Simulation summary

The interstitial-interstitial C–H complex in Ru in P63/mmc (supercell: 96 sites, separation: 2.39 Å, shared host neighbors: 3, Ru neighbors: 6 for C, 6 for H) was studied in r2SCAN meta-GGA (remark: not checked against measurements), where its pair binding energy (positive when binding is favorable) equals -0.122 eV.